r2SCAN gives WTaB2 in I-4m2, tetragonal a phonon-limited resistivity at 300 K of 15.4 μΩ cm.

r2SCAN, from the Fermi surface predicts that TiCoTe in F-43m, cubic has a mean plasma frequency of 2.84 eV.

r2SCAN gives Pd2NiTi in Cmcm, orthorhombic a bulk modulus of 201 GPa.

an optimally tuned hybrid (PBE-based, with a spin-orbit correction) gives MoSb2O6 in P-1, triclinic a calculated excess of the least direct gap over the band gap, by the optimally tuned hybrid of 0.00 eV.

r2SCAN+rVV10 predicts that K2Ge2O3 in I2_13, cubic has a density of 3.59 g/cm³, an energy above competing phases of 56 meV/atom and a cohesive energy of 4.28 eV/atom.

r2SCAN gives a (010) slab of ReMoSi2 in P2_1, monoclinic a surface energy of 2.46 J/m2.

r2SCAN+rVV10 gives the (001) surface of SiCO4 in I-4 (remark: may be polar) a surface energy of 1.14 J/m2.

r2SCAN gives ScZrGeTe in R3m a net magnetic moment of 0.00 μB/atom.

r2SCAN predicts that rhombohedral yttrium oxyfluoride has a net magnetic moment of 0.00 μB/atom.

HSE06, with r2SCAN's spin-orbit correction predicts that Zn4Ge3Se10 in I-42d, tetragonal (wavelength: 470, thickness: 500, diameter: 20, bias: 1.2, gap: HSE06, bands: semilocal) has a calculated band gap in the photodiode of 1.62 eV.

r2SCAN predicts that Rh2SrSb2 in P4/nmm, tetragonal (remark: the magnetic order is undecided) has a net magnetic moment of 0.00 μB/atom.

r2SCAN gives ReSiB3As4 in P3m1, trigonal a density of 6.75 g/cm³, an energy above competing phases of 151 meV/atom and a cohesive energy of 4.76 eV/atom.

r2SCAN gives AlCu4Si in C2/m, monoclinic a bulk modulus of 147 GPa.

r2SCAN+U predicts that LaCuO3 in Pnma has a net magnetic moment of 0.00 μB/atom.

r2SCAN gives Zr3MgY2Li2N7 in R3m, rhombohedral a volume of 11.9 Å³/atom.

a model fitted to full electron-phonon transport (PBEsol, on bands fitted to HSE06's) gives Au3Rb4Cl in Im-3m, cubic (carriers: holes) a best power factor with holes, as a mean over directions, by a model fitted to full matrix elements of 2.8 μW/(cm K²).

r2SCAN gives a (210) slab of tin monoxide (SnO) in P2_13, cubic a surface energy of 0.48 J/m2.

r2SCAN predicts that Fe4AlSi3 in P4/mmm has a volume of 10.4 Å³/atom.

r2SCANh predicts that LuCsGeO4 in Pna2_1, orthorhombic has a calculated band gap of 5.07 eV.

r2SCAN+rVV10 predicts that Mg2Sb3B4F25 in P3, trigonal has a formation energy of -3.00 eV/atom.

r2SCAN gives a (210) slab of zirconium dodecaboride (ZrB12) in Fm-3m, cubic a surface energy of 2.88 J/m2.

r2SCAN predicts that a (010) slab of SnBrF in Pna2_1, orthorhombic has an ionization energy of 6.59 eV.

r2SCAN+rVV10 predicts that OsSb2 in Pnnm has a bulk modulus of 145 GPa.

r2SCAN gives CdPt5Ba4 in C2/m, monoclinic a density of 10.36 g/cm³, an energy above competing phases of 44 meV/atom, a cohesive energy of 4.55 eV/atom and a states at Fermi level of 0.21 per eV per atom.